DFT results

aqueous cleavage of the Sn-O bond of Sn(CH3)(OH)2-OSn(OH)2CH3 (a cluster model of a tin-oxo resist) by Cl⁻, 3 further explicit waters, etchant at 1 mol/L, a path on which the metal first binds the new group by ωB97M-V/C-PCM//B3LYP-D4 (remark: this method missed its lab check; the metal has fewer neighbors than in many solids, so may react far more easily than its film; the metal may hold too few waters; ωB97M-V's barriers on metals are below measured ones; forms with a further bridge, which can be much lower, were left out) -> free energy of activation ΔG_act (25 °C, max. rise from reactants or any prior minimum) 35.7 kJ/mol, base-10 logarithm of the per-bond Eyring rate in s⁻¹ at 25 °C and an etchant concentration of 1 mol L⁻¹ 6.5
rutile-structured TiO2 with 2 aluminum substituted for titanium and 1 missing oxygen atom per 8 formula units, lowest arrangement found, (101) film at -1% biaxial strain, space group P1 by r²SCAN+rVV10 (remark: not checked against measurements) -> mean Al–X distance (X = bonded atom) 1.866 angstrom, minimum bond length around Al 1.781 angstrom, effective coordination number (ECN) of aluminum 5.4, maximum aluminum offset with respect to its site in the ideal structure 0.29 angstrom, mean Ti–X distance (X = bonded atom) 1.922 angstrom, minimum bond length around Ti 1.749 angstrom
β-Si3N4(0001) with 6.0 NH2 and 6.0 NH per nm², surface Si atom (bonded to 3 N, and to Si of the adsorbate; 1.4 Å below the adsorbate-free surface's top heavy atom) beside reacted SiF2 (turned into F2H2NSi (with NH2 from the slab, on Si)), coverage 0.67 per nm² by HSE06 ΔSCF on r²SCAN+rVV10 geometries (remark: its lab check passed, but had no case like this; other products may be lower) -> binding energy E_b of the silicon 2p3/2 level with respect to the vacuum level of the surface without adsorbates (calibrated to one measured line) 104.47 eV, ΔBE(Si 2p3/2) vs. the substrate peak -0.21 eV
otherwise H-covered AlN(0001), reaction NH2* + H* → NH3(g) (recombinative desorption) at two neighbouring top atoms (Al-NH2 and Al-H), H on three top atoms in four, 1.00 nm² cell by HSE06-D3(BJ)//r²SCAN+rVV10 (remark: its k-points omit Γ, so the gap may be too wide; the surface rearranged as it relaxed) -> vacuum-referenced LUMO level of the slab after the step and desorption of any gaseous product -3.94 eV
amorphous InGaZnO4 quenched at 270 K/ps, In atom (neighbours O at 2.09, 2.10, 2.14, 2.23, 2.26 and 2.51 Å; nearest metal Ga at 2.99 Å; 2.77 Å from the defect) at interstitial H (charge +1; as a hydroxyl; nearest metals Ga at 2.3 Å, Zn at 2.5 Å, Zn at 2.7 Å, In at 2.8 Å and In at 3.5 Å) by LAK on r²SCAN geometries (remark: such values missed their lab check, which had only other elements; a learned potential made the glass; includes a lasting rearrangement of the glass) -> ¹¹⁵In quadrupole coupling C_Q (eQV_zz/h) 283 MHz, EFG tensor asymmetry 0.25
hydroxylated α-Al2O3(0001), with 15.3 bridging OH per nm², band of the bend of OH bonded to two Al and Hf (the 3rd highest in wavenumber of 3 such; 2 modes per cell) at the reacting site after the step O-H* + Hf(OMe)4 → O-Hf(OMe)3* + MeOH, 1.4 nm² cell by r²SCAN+rVV10 (remark: not checked against measurements; the product may have lower forms; less sure, as it couples to atoms that were held) -> absolute IR intensity A per cell (E-field perpendicular to the surface) 13 km/mol
aqueous-phase Si–C scission by HF2⁻ in the Si(OH)3-CH2SiH3 cluster model of SiC or SiCO, 2 further explicit waters, etchant at 1 mol/L, associative path by PBE0-D3(BJ)/SMD//B3LYP-D4 (remark: this method missed its lab check; the change with temperature is unreliable) -> base-10 logarithm of the per-bond Eyring rate in s⁻¹ at 80 °C and an etchant concentration of 1 mol L⁻¹ -10.1
monoclinic (P21/c) ZrO2 with Gd on 12.5% of the cation sites and compensating vacancies on 3.12% of the O sites, clamped to the polar phase's (111) plane at +2% biaxial strain, in its own lowest orientation, one quasi-random Zr28Gd4O62 cell by DFT (PBEsol) (remark: not checked against measurements) -> shortest pseudocubic lattice parameter 5.036 angstrom, intermediate pseudocubic lattice constant 5.168 angstrom, pseudocubic long-axis length 5.357 angstrom